When Li2CaTa2O7 (I4/mmm) (fixed Li2SrTa2O7 cell) is calculated with DFT-PBEsol, the hole mass (harmonic mean over directions) is 1.614 m_e.

We ran rev-vdW-DF2 on H12CuGeN2O6 (P-1) and found that its hole mass (harmonic mean over directions) is 2.462 m_e and its largest spin moment on one atom is 0.576 μB.

When AlInGa2O6 (Cm) is calculated with DFT-PBE (remark: doubtful), the hole mass (harmonic mean over directions) is 1.764 m_e.

When BN (P-6m2) is calculated with r2SCAN+rVV10 (remark: doubtful), the hole mass (harmonic mean over directions) is 0.943 m_e.

When Li2ZrMoO6 (R3) is calculated with AM05+U, the hole mass (harmonic mean over directions) is 2.132 m_e.

We ran DFT-PBEsol on Cd2As2O7 (C2/m) (on the lattice of Mg2As2O7) and found that its hole mass (harmonic mean over directions) is 1.501 m_e.

We ran DFT (LDA) on AlB3N4 (Imm2) (at 0.5 GPa) (remark: doubtful) and found that its hole mass (harmonic mean over directions) is 1.113 m_e.

We ran rVV10 on GaAsP2Te6 (R3) (remark: doubtful: the gap is so narrow that the bands may be inverted) and found that its hole mass (harmonic mean over directions) is 0.219 m_e.

We ran DFT-r2SCAN on PbMoO5 (Amm2) and found that its hole mass (harmonic mean over directions) is 1.780 m_e.

We ran DFT-PBE on ordered Zr0.25Ti0.75O2 (Cmmm) (under +3% shear between [100] and [010]) and found that its hole mass (harmonic mean over directions) is 2.933 m_e.

When Sc3InAl2N6 (C2) (under uniaxial strain of -3% in the [001] direction, other dimensions fixed) is calculated with rev-vdW-DF2, the hole mass (harmonic mean over directions) is 0.525 m_e.

We ran DFT (LDA) on ordered W0.75Mo0.25S2 (Pmm2) and found that its hole mass (harmonic mean over directions) is 0.633 m_e.

When AlB3N3P (Imm2) (at 6 GPa) is calculated with rev-vdW-DF2, the hole mass (harmonic mean over directions) is 0.561 m_e.

When MoSeS (C2/m) (+2% isotropic strain within the (100) plane) is calculated with rVV10, the hole mass (harmonic mean over directions) is 0.770 m_e.

We ran MS2 on InGa4AlN6 (Cm) and found that its hole mass (harmonic mean over directions) is 0.489 m_e.

We ran DFT-PBE on LuScTi2O7 (C2/m) and found that its hole mass (harmonic mean over directions) is 1.358 m_e.

We ran DFT-PBEsol on NaScHfTiO6 (F-43m) (remark: doubtful) and found that its hole mass (harmonic mean over directions) is 1.110 m_e.

We ran DFT (LDA) on ordered Ge2.5Si0.5N4 (R-3m) (under uniaxial strain of -3.6% in the [1-100] direction, other dimensions fixed) (remark: doubtful) and found that its hole mass (harmonic mean over directions) is 0.902 m_e.

When PbZrO2Se (P4/mmm) is calculated with DFT-PBEsol, the hole mass (harmonic mean over directions) is 0.177 m_e.

We ran DFT-PBEsol on ordered HfGe0.5Si0.5O4 (P3m1) and found that its hole mass (harmonic mean over directions) is 1.408 m_e.

When LaPb2NbO6 (Pmm2) is calculated with DFT-r2SCAN (remark: doubtful), the hole mass (harmonic mean over directions) is 0.918 m_e.

We ran DFT (LDA) on orthorhombic SiSe2 (remark: doubtful: it relaxed to a cell whose proportions differ from the given one's by over 8%) and found that its hole mass (harmonic mean over directions) is 0.991 m_e.

We ran DFT-PBEsol on Li2VNbO6 (P4/m) and found that its hole mass (harmonic mean over directions) is 1.792 m_e, its shear modulus (Hill average) is 106.8 GPa, its Young's modulus (Hill average) is 261.9 GPa, its elastic constant C11 is 259.9 GPa and its elastic constant C12 is 107.6 GPa.

We ran r2SCAN+rVV10 on ordered Zr0.6Ti0.4O2 (I4/mmm) and found that its hole mass (harmonic mean over directions) is 0.649 m_e.

When ordered AlP0.5Sb0.5 (R3m) (uniaxially strained by -2% along [0001]) is calculated with WC, the hole mass (harmonic mean over directions) is 0.220 m_e.

When P2S5 (Fdd2) is calculated with BLYP (remark: doubtful), the hole mass (harmonic mean over directions) is 1.379 m_e.

We ran PBE+D3(BJ) on LuNbP2I2 (Pm) (+1.5% isotropic strain within the (100) plane) (remark: doubtful) and found that its hole mass (harmonic mean over directions) is 2.377 m_e.

When Li8HfO6 (R-3) is calculated with GLLB-SC, the hole mass (harmonic mean over directions) is 1.694 m_e.

When ordered Cd0.2Zn0.8S (I-4m2) is calculated with DFT-PBE, the hole mass (harmonic mean over directions) is 0.377 m_e, the shear modulus (Hill average) is 23.91 GPa, the Young's modulus (Hill average) is 63.67 GPa, the elastic constant C11 is 106.0 GPa and the elastic constant C12 is 31.67 GPa.

When Pb4SnS5 (Immm) is calculated with DFT-r2SCAN (remark: doubtful), the hole mass (harmonic mean over directions) is 0.118 m_e.

We ran DFT (LDA) on cubic PbTiO3 (Pm-3m) and found that its hole mass (harmonic mean over directions) is 0.398 m_e.

Experimentally, unstrained SiC (6H, P63mc) has a hole mass of 1 m_e (single overall value). When 15R-SiC (-1.2% isotropic strain within the (0001) plane) is calculated with revTPSS, the hole mass (harmonic mean over directions) is 0.718 m_e, the energy relative to the unstrained cell is 5.942 meV/atom and the mean in-plane stress, positive in tension is -7.579 GPa.